With transition-state theory on optB88-vdW//r2SCAN+rVV10 (no better than guessing on published processes), we obtain for the initial uptake of dichlorobis(cyclopentadienyl)hafnium after the inhibitor (dimethylamino)trimethylsilane (100 Pa; a layer with a one-molecule gap in each cell wherever it stays) on bare W(110) versus amorphous Si3N4 with 4.3 NH2 and 4.3 NH per nm² (precursor at 10 Pa) (remark: r2SCAN+rVV10 missed its lab check on sticking probabilities; first steps on ideal surfaces, not a film's selectivity; one patch of a glass that a learned potential made; the reference surface relaxed to a lower form; the slab has a lower form; this approach missed its lab check on selectivity; uptake on W(110) may be too high) a log10 of the W(110)/Si₃N₄ uptake rate ratio at 150 °C of 6.1.